Simulation summary

hexagonal TmMgGa [No. 189] by hybrid DFT (HSE06) -> undoped carriers of each sign (300 K) 3.2e+20 per cm³, undoped carriers of each sign (600 K) 3.4e+20 per cm³, undoped carriers of each sign (900 K) 4e+20 per cm³